Na<sub>5</sub>(HPO<sub>4</sub>)(PO<sub>4</sub>) (Pm) | r2SCAN | average volume per atom 12.8 A^3/atom
PdCuH (P2<sub>1</sub>3) | r2SCAN | average volume per atom 9.9 A^3/atom
TlICl (C2/c) | r2SCAN+rVV10 | average volume per atom 36.7 A^3/atom
ThIrSb (F-43m) | r2SCAN+rVV10 | average volume per atom 25.2 A^3/atom